| Compound | Space group | System | Functional | Result |
|---|---|---|---|---|
| rutile CrO2 | P42/mnm | substitutional vanadium impurity at the chromium site, on 1 of 8 sublattice sites | GGA-PBEsol | average DOS within approximately ±0.4 eV of the Fermi level 0.361 states/eV per atom; net spin magnetisation per cell 15 Bohr magnetons; max. atomic spin moment m_s 1.790 Bohr magnetons |
| TiPdSi2 | Pmc21 | (010) surface, 4.8 Å thin film | GGA-PBEsol | surface energy σ 1.44 J/m2 |